Calculated properties

scalar-relativistic MP2 gives an isolated neutral Al–K atom pair (lowest electronic state found, unrestricted calculation) (remark: unlike r2SCAN's) a N↑ − N↓ at 0.15 Å separation of 0.00, a N↑ − N↓ at 0.5 Å separation of 2, a N↑ − N↓ at 0.6 Å separation of 2, a N↑ − N↓ at 0.7 Å separation of 2 and a N↑ − N↓ at 0.8 Å separation of 2.
r2SCAN predicts that migration of the Zn interstitial in zincblende Si0.5Ge0.5 (an ordered alloy, path: the lowest for long-range travel, charge 0) (remark: not checked against measurements) has an E_mig of 1.03 eV, a migration volume (positive if pressure raises the barrier) of 2.4 Å³, a biaxial strain sensitivity of the activation energy for migration, (001) plane, tension positive of -17 meV/%, a smallest signed change in migration barrier per unit tensile strain over all orientations, uniaxial stress along [110] of -58 meV/% and a highest change in migration barrier per unit tensile strain over all orientations, uniaxial stress along [110] of 42 meV/%.